Computed values

TaNbW4Mo2 [P-4m2]; PET-OMat-S (machine-learned potential) (remark: without LO-TO splitting); ω_max(Γ): 247 cm^-1
PbMg2O3 [Immm]; AM05; reciprocal of the direction-averaged inverse hole effective mass: 0.446 m_e
ScInSeTe2 [R-3m], R-3m atomic arrangement with 0% mixed pairs; GAM (remark: doubtful: it includes the strain energy of another functional's geometry); ΔHf: -0.45 eV per atom
Ti6NiIn [Pm-3], under 1.5 GPa pressure; r2SCAN+SOC; calculated band gap Eg: 0.00 eV
TiPdAu [I4mm]; SevenNet-l3i5 (machine-learned potential); volume per atom: 16.4 Å^3/atom
CsGaO2 [Fd-3m]; r2SCAN; ΔHf: -1.96 eV per atom
DyAuPd4 [F-43m]; HSE06; calculated band gap Eg: 0.00 eV
C51H33Cl3O4S4 [P1], under 2 GPa pressure; HSE06+D3(BJ) (remark: doubtful: the cell isn't fully relaxed); electron band mass: 4.56 m_e